Calculated properties

aqueous acid attack by H3O⁺ on cluster-modeled GaN (Ga(OH)2(H2O)-NH2) with hydrolytic Ga-N bond rupture, hydrolysis reaction, 3 additional explicit waters, etchant concentration 1 mol/L
functional: ωB97M-V/SMD//B3LYP-D4
remark: this method missed its lab check; includes the metal's uptake of water; the metal may hold too few waters
reactant-complex free energy at 25 °C, referenced to the free reactants: -9.7 kJ/mol

amorphous Ga-Zn-O with Ga:Zn = 2:1, O atom (neighbours Ga at 1.84 Å (which has 4 O), Ga at 1.88 Å (5 O), Zn at 1.97 Å (4 O)), no defects, quench #2, broadening = 1 eV, energy calibrated to expt. ZnO peak
functional: r2SCAN with half a core hole
remark: not checked against measurements; a learned potential made the glass
O K-edge absorption cross section at the 1st of 2 peaks: 1.03 Mb
absolute height of the 2nd of 2 peaks in the oxygen K-edge absorption spectrum: 1.10 Mb

4H-SiC (P63mc), Y on Si's site, on the quasi-cubic site of Si, net spin 0 μB at charge +1 and 1 μB at charge 0
functional: r2SCAN
remark: the spin is unsure; may be a broken-symmetry spin state; one charge would lose its carrier to a band; such values missed their lab check
emission linewidth at 0 K for electron capture by the +1 charge state: 0.28 eV

gaseous RuF3(OH), name: trifluoro(hydroxo)ruthenium
functional: G0W0@ωB97X-D3(BJ)//ωB97X-D3(BJ)
remark: not checked against measurements; a ground state's spin is unsure
ionization energy of occupied level 19, counted from the highest, degenerate levels grouped: 19.1 eV
ionization energy of occupied level 20, counted from the highest, degenerate levels grouped: 31.4 eV
ionization energy of occupied level 21, counted from the highest, degenerate levels grouped: 32.2 eV
ionization energy of occupied level 22, counted from the highest, degenerate levels grouped: 35.6 eV
ionization energy of occupied level 23, counted from the highest, degenerate levels grouped: 36.4 eV

vitreous Hf2Si2O5N2, reaction Hf-N + HCl → Hf-Cl + H-N of one molecule with one Hf-N bond, at one 2.17 Å bond picked as typical, with the attacked Hf bonded to 3 N and 5 O, and the leaving N to 1 Si and 3 Hf at angles of 90°, 109° and 125° to the bond, in the product
functional: r2SCAN+rVV10
remark: a learned potential made the glass; other bonds change too; the molecule falls apart with no barrier; the attacked bond doesn't fully break
Hf···N separation of the attacked centre and the leaving atom: 2.50 Å
distance of the molecule's chlorine atom from the attacked hafnium atom: 2.70 Å
interatomic distance between the reacting molecule's Cl and the migrating H: 1.78 Å
leaving N–transferred H separation: 1.04 Å

solid In(C4H10NO)(tBu)2 (C4H10NO has SMILES CNCCC[O-]), molecular crystal, space group Pbcn, 8 formula units per primitive cell, hypothetical packing copied from the Ga analogue
functional: rev-vdW-DF2
average In-O bond distance: 2.124 Å
average In-C bond distance: 2.226 Å
average In-N bond distance: 2.338 Å
shortest intermolecular O···H distance: 1.79 Å
shortest intermolecular C···H distance: 2.60 Å
shortest intermolecular O···N distance: 2.79 Å

cubic yttrium(III) oxide, oxygen divacancy, charge 0, atom: Y with 4 O at 2.26 to 2.29 Å, 2.3 Å from the defect
functional: r2SCAN ΔSCF
remark: such values missed their lab check, which had only other elements
Y 3d XPS chemical shift vs. the equivalent site in the defect-free crystal: -0.81 eV
Y 3d core-level shift with respect to the site-averaged pristine bulk value: -0.84 eV
initial-state component of the yttrium 3d XPS chemical shift, referenced to the same crystallographic site in the defect-free host: 0.00 eV
core-hole screening component of the yttrium 3d XPS chemical shift vs. the same crystallographic site in the defect-free crystal: -0.81 eV

initially adsorbate-free Mo(110) slab with N added at an areal density of 4.8 nm⁻², recoil ejection of Mo from the surface, 0 K, 0.84 nm² cell, Mo kicked outward along the normal, 10 Mo-Mo and 2 Mo-N bonds to the surface, 0.94 Å below the topmost atom
functional: r2SCAN
remark: this method missed its lab check on differences between elements' cohesive energies
single-point removal energy of neutral Mo with no geometry optimization: 8.57 eV

Zn2SnO4 (P4122) with W at 3.1×10²¹ cm⁻³ on 25% of Sn sites, neutral dopants arranged periodically, fixed undoped r2SCAN cell, without spin-orbit interaction
functional: HSE06 on r2SCAN geometries
remark: not checked against measurements
theoretical mean energy of the majority-spin in-gap impurity band above the valence band maximum: 2.82 eV
theoretical low-energy edge of the spin-majority impurity band (IB) in the forbidden gap, measured from the VB top: 2.66 eV
theoretical energy from the top of the valence band to the top of the majority-spin impurity band within the bandgap: 2.97 eV
majority-spin in-gap impurity band (IB) filling factor: 100 %
weight of the majority-spin in-gap impurity states on the W site: 74 %
contribution of the atoms neighboring W to the majority-spin in-gap impurity band: 15 %

titanium diboride (#191), AlB2-type phase, under pure shear stress on (0001) along [1-100]
functional: r2SCAN
Cauchy shear stress at 21% shear strain: 42.3 GPa
Cauchy shear stress at 24.5% shear strain: 45.0 GPa
Cauchy shear stress at 28% shear strain: 46.3 GPa
Cauchy shear stress at 31.5% shear strain: 46.4 GPa
Cauchy shear stress at 35% shear strain: 45.1 GPa

ZB gallium(III) arsenide, silver substitutional on gallium, N↑ − N↓ equivalent to 2 μB at q = 0 and 1 μB at q = -1
functional: HSE06
remark: from an extrapolated curve; such barriers missed their lab check, and real ones can be far lower
Eb,n (classical, CC diagram, q = 0 before capture): 1.99 eV
classical hole-capture energy barrier from the crossing of the configuration-coordinate curves, initial charge -1: 0.17 eV

wurtzite gallium(III) nitride (#186), interstitial gold atom, charge 0, spin 1/2, about C1 symmetry, nucleus: N with 4 Ga at 1.93 to 1.98 Å, 3.08 Å from the atom with the most spin
functional: HSE06
a_iso(¹⁴N): 26.3 MHz
axial part b of the ¹⁴N hyperfine interaction (A∥ = a_iso + 2b): 2.45 MHz
Voronoi spin population of the atom: 0.056 electrons
s-projected spin magnetization within the atom's PAW sphere: 0.009 electrons
net p-electron spin within the atom's projector augmented-wave sphere: 0.031 electrons

wurtzite aluminium nitride, calcium substitutional on aluminum next to a zirconium substitutional on aluminum, charge 0, atom: Ca with 4 N at 2.19 to 2.23 Å, part of the defect
functional: r2SCAN ΔSCF
remark: such values missed their lab check, which had only other elements
Ca 2p core-level shift with respect to Ca_Al in the -1 charge state: 0.65 eV
initial-state component of the Ca 2p XPS chemical shift, referenced to calcium substituting for aluminum in the -1 charge state: 0.68 eV
final-state relaxation contribution to the Ca 2p BE shift (reference: Ca on the Al sublattice at charge -1): -0.03 eV

amorphous In-Zn-O with In:Zn = 5:1, Zn atom (bonded to 4 O; 2.30 Å from the defect) at interstitial H (charge +1; as a hydroxyl; nearest metals Zn at 2.3 Å, In at 2.4 Å, In at 2.4 Å, In at 2.6 Å and In at 3.7 Å)
functional: r2SCAN
remark: not checked against measurements; a learned potential made the glass; without the cell's charged background, about 0.2 eV higher per unit of positive charge; with the core hole its sign may differ
Zn 1s binding energy shift without final-state effects, relative to the Zn average in the defect-free film: -0.04 eV
ΔEB(Zn 1s, initial state) with respect to the same site in the defect-free cell: 0.24 eV

(001) facet of monoclinic ZrO2 hydroxylated to 7.5 bridging OH sites per nm², band of the symmetric Mo-O stretch of O bonded to Mo and two Zr (mixed with the skeletal bend at Zr bonded to seven O; skeletal bend at Zr bonded to six O; one mode per cell) at the reacting site after the step O-H* + MoO2Cl2 → O-MoO2Cl* + HCl, simulation cell of 1.1 nm²
functional: rev-vdW-DF2
remark: not checked against measurements; the product may have lower forms; less sure, as it couples to atoms that were held
out-of-plane IR intensity per cell: 87 km/mol

m-HfO2(001) between two TaN(001) contacts, O atom (bonded to 2 Hf at 2.00 to 2.20 Å and 1 Ta at 2.02 Å; 3.7 Å from the defect's centre; 1.8 Å into the monoclinic HfO2(001) from the electrode's outer plane) at Al on Hf's site (3.2 Å into the monoclinic HfO2(001) from the electrode's outer plane) in a stack
functional: PBEsol ΔSCF on r2SCAN geometries
remark: atoms' shifts narrowly missed their lab check; one small model of the interface; the stack has a lower, rebuilt form; includes a wider rearrangement of the stack; atoms move off their sites; the oxide's binding energies are probably too high
O 1s CEBE (zero at EF, scale calibrated to one measured line): 531.06 eV

6L WS2 (AbA BcB AbA BcB CaC BcB), bottom-up stacking notation, uppercase anions
functional: r2SCAN+rVV10
lattice constant (fixed at the monolayer value): 3.173 Å
electrostatic potential of the top vacuum region relative to the bottom one: -55.3 mV
perpendicular 2D polarization P⊥ (positive from bottom to top): -0.490 pC/m

aqueous acid attack by H3O⁺ on cluster-modeled Y2O3 (Y(OH)2(H2O)-OY(OH)2(H2O)) with hydrolytic Y-O bond rupture, hydrolysis reaction, 3 additional explicit waters, etchant concentration 1 mol/L
functional: r2SCAN-D4/SMD//B3LYP-D4
remark: this method missed its lab check; the change with temperature is unreliable; the metal has fewer neighbors than in many solids, so may react far more easily than its film; the metal may hold too few waters; ωB97M-V's barriers on metals are below measured ones; forms with a further bridge, which can be much lower, were left out
log10 of the pseudo-first-order Eyring rate constant per bond in s⁻¹ at 80 °C and 1 mol/L etchant: 7.5
log10 of the pseudo-first-order Eyring rate constant per bond in s⁻¹ at 160 °C and 1 mol/L etchant: 8.2

amorphous In-Ga-Zn oxide (In:Ga:Zn = 1:4:1), O atom (bonded to 1 In and 2 Ga; 3.85 Å from the defect) at an O vacancy with one H 2.0 Å away (charge -1; as H on metal; the missing O was bonded to 1 In and 2 Ga; the metals nearest to the vacant site are Ga at 1.5 Å, In at 1.6 Å, Ga at 2.3 Å, Ga at 3.3 Å and Zn at 3.6 Å)
functional: LAK on r2SCAN geometries
remark: such values missed their lab check; a learned potential made the glass; metals trap two of the electrons, and in HSE06 such forms are almost never as stable as charge +1
¹⁷O quadrupole coupling constant (C_Q): 6.59 MHz

zinc-blende ZnS(110) with one H2S per top-layer Zn, one third dissociated into SH and H, etch step *Zn + *SH + HCl(g) → *Zn-Cl + H2S(g) (HCl turning SH into H2S), cell area 1.22 nm²
functional: rev-vdW-DF2//r2SCAN+rVV10
remark: not checked against measurements; includes a rearrangement after desorption; the product is barely a minimum; the reference surface relaxed to a lower form
E_des of the gaseous product: -0.42 eV

hafnium orthosilicate (#141), cobalt substitutional on hafnium, N↑ − N↓ equivalent to 4 μB at q = -1 and 3 μB at q = -2
functional: DD-r2SCAN + one-dimensional multiphonon theory with HSE06 coupling
remark: a real capture probably passes through an excited state; from an extrapolated curve; other routes probably dominate; depends on where the coupling is taken; such values missed their lab check badly, and real capture can be far faster
σp(T = 300 K) for direct multiphonon capture of a hole at a defect of charge -2: 5.2e-22 cm²

amorphous Al2O3 film on amorphous In3GaZn2O8, O atom (bonded to 1 H at 0.98 Å, 1 Zn at 2.00 Å and 2 In at 2.11 to 2.50 Å; bonded to the added H; 6.6 Å into the amorphous In3GaZn2O8 from the other interface) at W on In's site with added H (charge +4; 7.1 Å into the amorphous In3GaZn2O8 from the interface) in a stack
functional: PBEsol ΔSCF on HSE06 geometries
remark: atoms' shifts narrowly missed their lab check; one small model of the interface; includes a wider rearrangement of the stack
O 1s core-level shift relative to the same atom in the defect-free structure: 2.66 eV
initial-state term of ΔEB(O 1s) relative to the same atom in the defect-free model: 2.09 eV
final-state term of ΔEB(O 1s) relative to the same atom in the defect-free model: 0.57 eV

a shorted capacitor of wurtzite Ga0.67Sc0.33N (0001) between Ta-ended TaC(111) electrodes, 8 cation planes thick, ordered alloy with zigzag chains of the rarer cation, rock-salt TaC strained to fit the film, abrupt single-domain model
functional: LDA on r2SCAN+rVV10 geometries
remark: not checked against measurements
E⊥ in the film (normal to the film plane, negative if opposing P): -4.2 MV/cm

monoclinic hafnium dioxide, lutetium substitutional on hafnium next to an yttrium substitutional on hafnium, charge 0, atom: O with 1 O at 1.50 Å, 1 Hf at 2.20 Å, 1 Lu at 2.20 Å and 1 Y at 3.02 Å, 2.2 Å from the defect
functional: r2SCAN ΔSCF
remark: such values missed their lab check; less sure, as charge may have moved towards the hole
O 1s XPS chemical shift vs. the equivalent site in the defect-free crystal: 2.45 eV
O 1s core-level shift with respect to the site-averaged pristine bulk value: 2.21 eV
core-hole screening component of the oxygen 1s XPS chemical shift vs. the same crystallographic site in the defect-free crystal: 0.01 eV

clean ZrN(100), ordered monolayer of the carboxylic acid C19H38O2 (R-COOH → RCOO* + ½ H2, R = octadecyl), molecular coverage 4.77 nm⁻², 1 per periodic cell
functional: optB88-vdW on rev-vdW-DF2 geometries
remark: not checked against measurements
reaction energy per molecule relative to the uncoated surface and gas-phase molecules (negative = favorable): -5.13 eV

diamond cubic Si (Fd-3m), S on Si's site next to Se on Si's site, in its lowest form at each charge
functional: r2SCAN
minimum eigenvalue of the elastic dipole tensor P(q = +1), electron chemical potential at the VBM (positive for a defect that expands the host): -0.8 eV
elastic dipole tensor, middle principal component, q = +1, EF at VBM, positive if the defect expands the lattice: -0.8 eV
maximum principal elastic dipole, charge +1, EF − E_VBM = 0 (positive for expansion): 10.9 eV

antipolar orthorhombic (Pbca) HfO2 with Y on 6.25% of the cation sites and compensating vacancies on 1.56% of the O sites, clamped to the polar phase's (001) plane at 0% biaxial strain, in its own lowest orientation, one quasi-random Hf30Y2O63 cell
functional: r2SCAN+rVV10
cell volume per cation: 33.41 Å³
mean biaxial stress (tension positive): 1.0 GPa

amorphous In-Zn oxide (In:Zn = 1:3), O atom (bonded to 1 In and 2 Zn; 3.20 Å from the defect) at an O vacancy (charge 0; the missing O was bonded to 1 In and 3 Zn; nearest metals Zn at 1.8 Å, Zn at 1.9 Å, In at 2.2 Å, Zn at 2.8 Å and Zn at 3.4 Å)
functional: LAK on r2SCAN geometries
remark: such values missed their lab check; a learned potential made the glass
¹⁷O quadrupole coupling constant (C_Q): 4.07 MHz

shorted FeCAP made of (001)-oriented Pca21 Hf0.5Zr0.5O2 and Cu(111) electrodes, 8 cation planes thick, ordered alloy, fcc Cu strained to fit the film, abrupt single-domain model, polarization counted from cubic fluorite, polarized from bottom to top, with one O moved from the film's outermost layer into the electrode at the bottom interface, one per 79 Å², neutral cell, planes counted from the interface that the polarization points away from
functional: r2SCAN+rVV10
remark: not checked against measurements; the moved atom left the layer that it was put in
electronic density of states D(EF) in cation layer 7: 0.0052 per eV per cation
electronic density of states D(EF) in cation layer 8: 0.096 per eV per cation

Ta_3 on clean C54 TiSi2(001), energetically lowest form found, including reactive binding to the surface
functional: PBEsol
remark: the same calculation in r2SCAN+rVV10 missed its lab check; may include a change of the surface itself; it reacts with the surface, and a lower structure may well be missing; the thin slab distorts; the surface is metastable, as it has a lower form
per-atom dissociation energy of the supported cluster into isolated adatoms: -0.64 eV
formation energy per metal atom (reference: bulk metal): 0.21 eV
Eb/n relative to isolated gas-phase atoms (positive = bound): 8.73 eV

molybdenum monocarbide (#187), vacancy-assisted cadmium migration, substitutional on the Mo site, paired with V_Mo
functional: r2SCAN
q_Bader(Cd) at the transition state: 0.62 e
magnetic moment of Cd at the transition state: 0 μB
defect relaxation volume in the saddle-point configuration: 3.7 Å³
minimum Cd-C distance at the transition state: 2.19 Å
minimum Cd-Mo distance at the transition state: 2.55 Å

α-cristobalite SiO2(101) with a single-silanol density of 4.9 nm⁻², loss peak (mostly the bend of OH bonded to Hf and Si) in the infrared difference spectrum (after less before, reacting groups only, field normal to the surface, 20 cm-1 line width) of the step O-HfBr3* + H2O → O-HfBr2(OH)* + HBr (earlier: HfBr4 binds at O-H and loses Br as HBr), simulation cell of 1.6 nm²
functional: r2SCAN+rVV10
remark: not checked against measurements; the product may have lower forms
integrated IR intensity of a single line as high as the loss peak, per cell: 130 km/mol